First-principles data

At the ωB97X-D3(BJ) level, the reactant complex of the gas-phase reaction MoH2Cp2 + SiF(OSiH3)3 → MoHCp2F + SiH(OSiH3)3 (singlet; second reactant: a molecular model of a fluoride; surface modeled: silica) shows a ΔS with respect to the free reactants at 298 K and 1 bar of -175.9 J/(mol K) and a sum of Hirshfeld atomic charges Σq over the fragment from reactant 1 of 0.07 e.
At the ωB97X-D3(BJ) level, the product complex of the gas-phase ligand exchange Mo(CH2CHCH2)Cp(CO)2 + BH3 → MoHCp(CO)2 + BH2CH2CHCH2 (in the singlet electronic state) shows a ΔS with respect to the free reactants at 298 K and 1 bar of -130.8 J/(mol K), an internuclear distance R(Mo–B) of the additional bond between the two reactant fragments of 2.31 angstrom, a MBO(Mo–B) for the additional bond between reactants 1 and 2 of 0.42, an internuclear distance R(Mo–H) of the additional bond between the two reactant fragments of 1.80 angstrom, a MBO(Mo–H) for the additional bond between reactants 1 and 2 of 0.40 and a sum of Hirshfeld atomic charges Σq over the fragment from reactant 1 of 0.18 e.
At the ωB97X-D3(BJ) level, an intermediate of the gas-phase ligand exchange Cu(iPr-amd) + AlCl3 → CuCl + Al(iPr-amd)Cl2 (singlet, with both the old and the new bonds; iPr-amd: N,N'-diisopropylacetamidinate) shows a ΔS with respect to the free reactants at 298 K and 1 bar of -199.7 J/(mol K) and a sum of Hirshfeld atomic charges Σq over the fragment from reactant 1 of 0.30 e.
At the ωB97X-D3(BJ) level, the reactant complex of the gas-phase abstraction Ru(EtCp)2 + CH3 → Ru(cyclo[C(CHCH3)CHCHCHCH])(EtCp) + CH4 (2S+1 = 2) shows a ΔS with respect to the free reactants at 298 K and 1 bar of -99.0 J/(mol K), a sum of Hirshfeld atomic charges Σq over the fragment from reactant 1 of -0.01 e and a Nα − Nβ on the first reactant fragment of 0.03.
According to ωB97X-D3(BJ), the initial complex formed between MoCl4 and SiCl2 in the gas phase en route to the insertion product Mo(SiCl3)Cl3 (2S+1 = 3) has a ΔS with respect to the free reactants at 298 K and 1 bar of -159.5 J/(mol K), an internuclear distance R(Mo–Cl) of the additional bond between the two reactant fragments of 2.56 angstrom, a MBO(Mo–Cl) for the additional bond between reactants 1 and 2 of 0.48, a sum of Hirshfeld atomic charges Σq over the fragment from reactant 1 of 0.02 e and a Nα − Nβ on the first reactant fragment of 1.93.
According to ωB97X-D3(BJ), the pre-reaction complex of the gas-phase protolysis NbCl5 + (CH3)2NNH2 → Nb(CH3N(CH3)NH)Cl4 + HCl (in the singlet electronic state) has a ΔS with respect to the free reactants at 298 K and 1 bar of -172.2 J/(mol K) and a sum of Hirshfeld atomic charges Σq over the fragment from reactant 1 of -0.20 e.
At the ωB97X-D3(BJ) level, the reactant complex of the gas-phase reaction Ru(chd)(CO)2 + HOSiH2OSiH2OH → RuH(OSiH2OSiH2OH)(chd)(CO)2 (singlet; second reactant: a molecular model of a pair of neighbouring silanols; surface modeled: silica; chd: 1,3-cyclohexadiene) shows a ΔS with respect to the free reactants at 298 K and 1 bar of -202.9 J/(mol K), an internuclear distance R(Ru–Si) of the additional bond between the two reactant fragments of 2.38 angstrom, a MBO(Ru–Si) for the additional bond between reactants 1 and 2 of 0.73, an internuclear distance R(Ru–H) of the additional bond between the two reactant fragments of 1.64 angstrom, a MBO(Ru–H) for the additional bond between reactants 1 and 2 of 0.57 and a sum of Hirshfeld atomic charges Σq over the fragment from reactant 1 of 0.20 e.
At the ωB97X-D3(BJ) level, the product complex of the gas-phase silylation Nb((CH3)3CN)(N(CH3)2)3 + Si2H6 → Nb((CH3)3CN)(N(CH3)2)2(SiH3) + SiH3N(CH3)2 (singlet) shows a ΔS with respect to the free reactants at 298 K and 1 bar of -188.5 J/(mol K) and a sum of Hirshfeld atomic charges Σq over the fragment from reactant 1 of 0.14 e.
According to ωB97X-D3(BJ), the product complex of the gas-phase silylation TiCpCl3 + SiH4 → Ti(SiH3)Cl3 + CpH (singlet) has a ΔS with respect to the free reactants at 298 K and 1 bar of -119.4 J/(mol K) and a sum of Hirshfeld atomic charges Σq over the fragment from reactant 1 of -0.02 e.
At the ωB97X-D3(BJ) level, the reactant complex of the gas-phase abstraction AlH(CH3)2 + OH → AlH(CH2)(CH3) + H2O (doublet) shows a ΔS with respect to the free reactants at 298 K and 1 bar of -120.6 J/(mol K), an internuclear distance R(Al–O) of the additional bond between the two reactant fragments of 1.72 angstrom, a MBO(Al–O) for the additional bond between reactants 1 and 2 of 1.15, a sum of Hirshfeld atomic charges Σq over the fragment from reactant 1 of 0.26 e and a Nα − Nβ on the first reactant fragment of 0.97.
At the ωB97X-D3(BJ) level, the reactant complex of the gas-phase oxidative addition RhCp + CH3OH → RhH(CH3O)Cp (2S+1 = 3) shows a ΔS with respect to the free reactants at 298 K and 1 bar of -123.8 J/(mol K), a sum of Hirshfeld atomic charges Σq over the fragment from reactant 1 of -0.17 e and a Nα − Nβ on the first reactant fragment of 1.96.
According to ωB97X-D3(BJ), the reactant complex of the gas-phase oxidative addition Ru(CH3)Cp(CO) + SiH2Cl2 → Ru(SiH2Cl)(CH3)CpCl(CO) (in the singlet electronic state) has a ΔS with respect to the free reactants at 298 K and 1 bar of -195.3 J/(mol K), an internuclear distance R(Ru–H) of the additional bond between the two reactant fragments of 1.60 angstrom, a MBO(Ru–H) for the additional bond between reactants 1 and 2 of 0.62 and a sum of Hirshfeld atomic charges Σq over the fragment from reactant 1 of 0.22 e.
According to ωB97X-D3(BJ), the reactant complex of the gas-phase reaction HfCpCl3 + Si(O)(OSiH3)2 → Hf(OSiCl(OSiH3)2)CpCl2 (singlet; second reactant: a molecular model of a silanone, which is an Si=O; surface modeled: silica) has a ΔS with respect to the free reactants at 298 K and 1 bar of -216.6 J/(mol K), an internuclear distance R(Hf–O) of the additional bond between the two reactant fragments of 2.19 angstrom, a MBO(Hf–O) for the additional bond between reactants 1 and 2 of 0.42 and a sum of Hirshfeld atomic charges Σq over the fragment from reactant 1 of 0.27 e.
According to ωB97X-D3(BJ), the reactant complex of the gas-phase oxygen transfer MoO3 + CO → MoO2 + CO2 (in the singlet electronic state) has a ΔS with respect to the free reactants at 298 K and 1 bar of -138.5 J/(mol K), an internuclear distance R(Mo–C) of the additional bond between the two reactant fragments of 2.26 angstrom, a MBO(Mo–C) for the additional bond between reactants 1 and 2 of 0.26 and a sum of Hirshfeld atomic charges Σq over the fragment from reactant 1 of -0.29 e.
At the ωB97X-D3(BJ) level, the reactant complex of the gas-phase ligand exchange MoCl5 + Zn(C2H5)2 → Mo(C2H5)Cl4 + Zn(C2H5)Cl (doublet) shows a ΔS with respect to the free reactants at 298 K and 1 bar of -175.9 J/(mol K), a sum of Hirshfeld atomic charges Σq over the fragment from reactant 1 of 0.17 e and a Nα − Nβ on the first reactant fragment of 0.99.
According to ωB97X-D3(BJ), the reactant complex of the gas-phase abstraction CuI + CH3 → Cu + CH3I (2S+1 = 2) has a ΔS with respect to the free reactants at 298 K and 1 bar of -114.6 J/(mol K), an internuclear distance R(Cu–C) of the additional bond between the two reactant fragments of 1.93 angstrom, a MBO(Cu–C) for the additional bond between reactants 1 and 2 of 0.92, a sum of Hirshfeld atomic charges Σq over the fragment from reactant 1 of 0.10 e and a Nα − Nβ on the first reactant fragment of 0.61.